1. Sc4Ir7Co [C2/m]: MACE-MPA-0 (machine-learned potential) formation energy -0.72 eV/atom
2. colquiriite-type LiSrCrF6: PBE+U V/N 14.0 Å³ per atom